Calculated properties

Calculations on ordered Ga0.5Al0.5P(11-20) in P3m1 (7.8 Å thin film) with HSE06@PBE yield an electron affinity of 3.5 eV. Calculations on the (010) surface of TlBS3 in P21/c (17.6 Å film) with HSE06@PBE yield an electron affinity of 2.6 eV. With GGA-PBE, we obtain for a (001) surface slab of ZrO2 (approx. thickness 8 Å, Sn instead of the outermost Zr) an electron affinity of 4.5 eV. Calculations on a 2D sheet of PbSn3O4 in P4mm (1-layer) with PBE+D3(BJ) (remark: doubtful) yield an electron affinity of 2.0 eV. Calculations on a sheet of B2CSe in R3m (4 layers) with rev-vdW-DF2 (remark: doubtful) yield an electron affinity of 3.8 eV. With vdW-DF2, we obtain for a 2D sheet of Si3H (F substitution at the outermost H sites) an electron affinity of 5.7 eV. Calculations on a sheet of Hf2ZrSeS5 with GGA-PBE yield an electron affinity of 5.1 eV. With HSE06@PBE, we obtain for ordered In0.5Ga0.5S(100) in Pmn2_1 (3.8 Å thin film) an electron affinity of 4.2 eV.